DFT results

* Cs$_{2}$SbCl$_{6}$ in Fm$\bar{3}$m: DFT-PBE atomic volume 35 Å3/atom